Calculated properties

rhombohedral Si<sub>5</sub>C<sub>6</sub> (space group R-3c), temperature: 300 / Boltzmann equation in r2SCAN / lattice thermal conductivity (κ<sub>xx</sub> + κ<sub>yy</sub> + κ<sub>zz</sub>)/3 at 300 K in r2SCAN 139.5 W/m·K / r2SCAN BTE phonon thermal conductivity κ<sub>ph</sub> in the direction of poorest heat conduction at 300 K 139.49 W/m·K / r2SCAN Boltzmann-transport lattice thermal conductivity anisotropy (highest/lowest direction) at 300 K 1.00 / ⟨Γ/ω⟩ (phonon BTE, r2SCAN, 300 K) 0.18 % / Wigner coherence term as a fraction of the total lattice thermal conductivity at 300 K (r2SCAN, Boltzmann transport) 0.63 %
orthorhombic GeRe<sub>2</sub>O<sub>6</sub> (space group Pbcn) / HSE06 / theoretical E<sub>g</sub>^dir 1.85 eV